Calculated properties

Calculations on the reaction Si3H8* → SiH3SiH2* + SiH3* on Si-terminated C54-TiSi2(111) precovered with 10.3 Cl per nm² (A = 1.36 nm²) with harmonic transition-state theory on optB88-vdW//rev-vdW-DF2 (remark: the same calculation in rev-vdW-DF2 missed its lab check on clean surfaces' barriers; the surface itself rearranges; the layer rearranges into a higher form than its reference, and a lower one may exist; the layer rearranges into a lower form than its reference; the layer has a lower arrangement that the search missed; the saddle has no imaginary mode on a rigid slab; counts from the reactant's rearranged layer; the top may be too high, as its layer is in a higher form than the reactant's; may include a further rebuilding of the surface) yield a log10 of the reverse reaction rate per site in s⁻¹ at unit coverages and 300 °C of -6.5. Calculations on the gas-phase dissociative electron attachment e⁻ + C4H2 → CHCC⁻ + CH (parent molecule: butadiyne) with r2SCAN-D4//ωB97X-D3(BJ) (remark: not checked against measurements; a ground state's spin is unsure) yield a thermochemical onset at 0 K of 6.67 eV. With one-shot HSE06 on r2SCAN+rVV10 orbitals and geometries, we obtain for a freestanding (111)-oriented monoclinic HfO2 (P21/c) thin film with a thickness of 5 cation layers (HF coverage of 4 per 49 Å² on each side) (remark: not checked against measurements; sensitive to the arrangement of H; the k-mesh can miss a band edge) an IP (average of both sides) of 8.58 eV, an Eea averaged over the two sides of 2.70 eV and a calculated VBM–CBM gap (counting any surface states) of 5.88 eV. With r2SCAN ΔSCF on r2SCAN+rVV10 geometries, we obtain for a Cl atom (in Cl3Ta; bonded to Ta; accepting an H bond from O; Cl-Ta 2.37 Å) of the adsorbed product of the step O-H* + O-TaCl4* → (O)2TaCl3* + HCl (earlier: TaCl5 binds at O-H and loses Cl as HCl) on am-SiO2 with a surface OH concentration of 4.1 per nm² (coverage = 0.69/nm2) (remark: not checked against measurements; one small patch, and a learned potential made the glass; the surface is metastable, as it has a lower form; the product may have lower forms) a Cl 2p3/2 core-electron binding energy (CEBE) shift referenced to the mean CEBE of the inequivalent Cl atoms attached to Ta in an isolated TaCl5 molecule of -1.11 eV, an initial-state part of the Cl 2p3/2 shift (relative to Cl bonded to Ta in gaseous TaCl5, the mean over its unlike such atoms) of -0.64 eV and a final-state (screening) part of the Cl 2p3/2 shift (relative to Cl bonded to Ta in gaseous TaCl5, the mean over its unlike such atoms) of -0.47 eV. Calculations on interstitial S in MoSi2 in I4/mmm with RPBE (remark: not checked against measurements; a host atom left its site as it relaxed; may not be converged with the cell's size) yield a formation energy above that of the most favorable S site, at the Mo-rich extreme where the formation energy of a native defect falls to zero of 6.10 eV, a formation energy above that of the most favorable S site, at the Si-rich extreme where the formation energy of a native defect falls to zero of 4.48 eV and a formation energy relative to the most stable S site, at the midpoint of the chemical potential range of 4.76 eV. Calculations on Ir(hfac)(CO) adsorbed on Ir(211) (hfac: hexafluoroacetylacetonate) with r2SCAN+rVV10//rev-vdW-DF2 (remark: the same calculation in rev-vdW-DF2 missed its lab check) yield a ΔEf (vs. Ir(s), CH4(g), H2O(g), HF(g), H2(g)) of 9.28 eV. With r2SCAN + harmonic transition-state theory, we obtain for near-interfacial V_O in an amorphous HfO2/SiO2 bilayer, both layers amorphous (2.0 Å into the amorphous HfO2 from interface 1, total charge 0, reaction: among the atoms of the O vacancy + H2, a step that breaks Hf-H, Hf-O, Hf-H, Hf-O, Hf-O and Hf-H and forms Hf-O, Hf-H, Hf-O, Hf-O, Hf-O, Hf-O, Hf-H, Hf-H and O-Si) (remark: one path at one site in one model; a more direct path may be much lower; may include a change elsewhere in the stack; the start was held apart, and is no minimum; a doubtful saddle; no saddle lies above both ends; the start differs between HSE06 and r2SCAN; only H's modes are counted; no tunnelling; not checked against measurements) a H/D KIE for the forward step at 125 °C of 1.0 and a H/D KIE for the forward step at 400 °C of 1.0. Calculations on a surface O atom (bonded to 4 Al; 2.1 Å below the surface's top heavy atom; one of 10 alike) of clean (1-102) face of Al2O3 in the alpha phase with r2SCAN ΔSCF on r2SCAN+rVV10 geometries yield an O 1s ionization potential (IP, relative to vacuum, aligned to one experimental line) of 536.14 eV, an O 1s core-level shift with respect to the substrate line of 0.12 eV, an O 1s CLS in the initial-state approximation, relative to the substrate peak of -0.05 eV and a final-state contribution to the O 1s core-level shift relative to the substrate peak of 0.17 eV. Calculations on a freestanding (100)-oriented monoclinic ZrO2 (P21/c) thin film with a thickness of 6 cation layers (adsorbate-free (2 × 1) surface unit cell) with r2SCAN+rVV10 (remark: not checked against measurements; the k-mesh can miss a band edge) yield an E_vac − E_CBM(bulk) averaged over both faces of 3.64 eV. With PBEsol on HSE06 geometries, we obtain for the point defect Ga_In in bixbyite In2O3 in Ia-3 (charge +1, spin 1/2, on the In site with 6 O at a mean 2.18 Å, about C1 symmetry, nucleus: In with 6 O at 2.12 to 2.32 Å, 4.85 Å from the atom with the most spin) (remark: the isotropic part lacks core polarization) a Fermi contact hyperfine parameter a of ¹¹⁵In of -74.5 MHz and an anisotropic ¹¹⁵In hyperfine interaction constant b (A∥ = a + 2b) of 2.51 MHz. With unimolecular rate theory on r2SCAN-D4//PBE0-D3(BJ), we obtain for gaseous TaBr5 (10 Pa in 100 Pa N2) (remark: the same calculation in ωB97M-V missed its lab check on main-group rates) an upper-limit log10 k_tot (k_tot in s⁻¹), single-step unimolecular dissociation, all channels, 100 °C of -22.5, an upper-limit log10 k_tot (k_tot in s⁻¹), single-step unimolecular dissociation, all channels, 200 °C of -14.1, an upper-limit log10 k_tot (k_tot in s⁻¹), single-step unimolecular dissociation, all channels, 300 °C of -8.8, an upper-limit log10 k_tot (k_tot in s⁻¹), single-step unimolecular dissociation, all channels, 400 °C of -5.1 and a T at which k_uni,max = 0.01 s⁻¹ (upper bound, all one-step unimolecular decomposition channels) of 530 °C. Calculations on gaseous WClBr4⁻ (anion of: tetrabromochlorotungsten) with ωB97M-V//ωB97X-D3(BJ) yield a spin degeneracy of the electronic ground state of 3. With PBEsol ΔSCF on r2SCAN+rVV10 geometries, we obtain for an N atom (in C2H6N; bonded to 2 C, and to 2 Mo of the surface) of the adsorbed product of the step Ti(NMe2)4 → Ti(NMe2)3* + NMe2* on pristine molybdenum (110) substrate (coverage = 0.89/nm2) (remark: its lab check passed, but had no case like this; the product may have lower forms) a N 1s core-electron binding energy (CEBE) from EF on a scale anchored to one measured line of 398.68 eV. Calculations on one Mn atom on free-standing monolayer 1H-MoTe2 with two Te vacancies, one in each face and as close as they can be with RPBE on r2SCAN+rVV10 geometries (remark: the same calculation in r2SCAN+rVV10 missed its lab check) yield a maximum binding energy over all sites, relative to the free atom (positive = bound) of 2.38 eV, an energy at the top of the pass-through barrier, relative to the atom far from the sheet of -1.40 eV, an energy at the global minimum site vs. adatom on the pristine sheet of -2.20 eV and an ETS for penetration vs. adatom on the pristine sheet of -1.23 eV. With r2SCAN+rVV10, we obtain for the polar Pca2₁ phase of ZrO2 with 6.25 cat.% Al and 6.25 cat.% Ta ((001) film, 0% epitaxial strain, one Zr28Al2Ta2O64 SQS supercell) a mean atomic charge of Al from Bader analysis of 2.60 e, a mean atomic charge of Zr from Bader analysis of 2.69 e, a mean atomic charge of Ta from Bader analysis of 3.04 e and a mean atomic charge of O from Bader analysis of -1.35 e. Calculations on the reaction TiCl4 → TiCl3* + Cl* on amorphous TiO2 film surface with an areal OH density of 4.1/nm² (supercell area of 1.46 nm²) with ωB97M-V//r2SCAN+rVV10 (remark: not checked against measurements; one patch of a glass that a learned potential made) yield a reaction energy to the adsorbed products, relative to the separated reactants of -1.19 eV.